{"formula": "D03 TaW₃", "xc": "r2SCAN, from the optical spectrum", "free-carrier plasma energy [eV]": 7.05}